Computed values

Compound, System, Theory, Remark, ¹⁷O QCC (C_Q) [MHz]
melt-quenched amorphous InGaZnO₄ (quench rate 270 K/ps), "O atom (bonded to 2 In and 1 Ga at 1.87 to 2.20 Å), defect-free, quenched sample 2", HSE06 on r²SCAN geometries, such values missed their lab check; a learned potential made the glass, 6.30